{"formula": "Al2VSe2S2", "sg": "P-3m1", "xc": "HSE06", "calculated bandgap [eV]": 1.5}